Crystal  Symmetry  Case  Functional  Remark  Result
TiN(100) (clean surface)  -  Si atom (in SiH3; bonded to 3 H, and to N of the surface) of reacted SiH3Cl (split into SiH3 (on N and Ti) and Cl (on Ti)), surface concentration Γ = 0.86 nm⁻²  r2SCAN on r2SCAN+rVV10 geometries  other products may be lower  Bader charge of Si (ground state) 2.70 e; Bader charge of Si (with the core hole, counting its charge) 1.87 e; adsorbate's gain of Bader electrons with the core hole (which overstates the charge transfer) 0.79
Si<sub>0.5</sub>Ge<sub>0.5</sub>(100)-(2×1) with the dangling bond of every dimer atom saturated by one Cl  -  surface Si atom (bonded to 2 Ge, and to 2 O of the adsorbate; 1.2 Å below the adsorbate-free surface's top heavy atom) beside intact adsorbed RuO4, surface concentration Γ = 0.82 nm⁻²  r2SCAN on r2SCAN+rVV10 geometries  one random arrangement of the alloy; at best metastable, as a reacted form is lower; a bond of the surface opens  Bader charge of Si (ground state) 1.80 e; Bader charge of Si (with the core hole, counting its charge) 1.33 e
(OH + H)/Si(100)-(2×1) (one pair per dimer, all OH on one side of the row)  -  Si atom (in Cl2Si; bonded to 2 Cl, and to O and Si of the surface) of reacted SiCl2 (turned into Cl2HOSi (with OH from the slab, on Si)), surface concentration Γ = 0.85 nm⁻²  r2SCAN on r2SCAN+rVV10 geometries  the surface is metastable, as it has a lower form; other products may be lower  Bader charge of Si (ground state) 2.06 e; Bader charge of Si (with the core hole, counting its charge) 1.60 e; adsorbate's gain of Bader electrons with the core hole (which overstates the charge transfer) 0.82
dried non-crystalline SiO<sub>2</sub> with strained, surface-exposed Si and free OH at an areal density of 1.4 nm⁻²  -  surface Si atom (bonded to 4 O, and to N of the adsorbate; 1.0 Å below the adsorbate-free surface's top heavy atom) beside intact adsorbed Zr(NMe2)4, surface concentration Γ = 0.69 nm⁻²  r2SCAN on r2SCAN+rVV10 geometries  one small patch, and a learned potential made the glass; the surface is metastable, as it has a lower form  Bader charge of Si (ground state) 3.19 e; Bader charge of Si (with the core hole, counting its charge) 3.25 e
corundum (Al<sub>2</sub>O<sub>3</sub>)  -  (Y<sub>Al</sub>–Si<sub>Al</sub>) defect complex, charge -1, atom: Si with 3 O at 1.76 Å, part of the defect  r²SCAN  -  Bader charge of Si (ground state) 1.86 e
NiSi(010) (clean surface, Pnma indexing, b = shortest axis)  -  surface Si atom (bonded to 4 Ni and Si, and to N of the adsorbate; 0.2 Å above the adsorbate-free surface's top heavy atom) beside intact adsorbed HfCp(NMe2)3, surface concentration Γ = 0.44 nm⁻²  r2SCAN on r2SCAN+rVV10 geometries  the thin slab distorts; the surface is metastable, as it has a lower form  Bader charge of Si (ground state) 0.67 e; Bader charge of Si (with the core hole, counting its charge) -0.01 e
bare hexagonal La2O3(0001)  -  Si atom (bonded to 2 C and 2 N, and to O of the surface) of intact adsorbed SiMe2(NMe2)2, coverage 0.83 per nm²  r2SCAN on r2SCAN+rVV10 geometries  -  Bader charge of Si (ground state) 2.94 e
4H-SiC  P63mc  Ge on Si's site next to Ti on Si's site, 4H polytype, charge 0, on the Si site with 4 C at 1.89 to 1.90 Å and the Si site with 4 C at 1.88 to 1.89 Å  r²SCAN  -  Bader charge of Si (mean over 4 atoms 4.1 Å from the defect's centre) 2.77 e; Bader charge of C (one atom 4.4 Å from the defect's centre) -2.76 e; Bader charge of Si (one atom 4.6 Å from the defect's centre) 2.77 e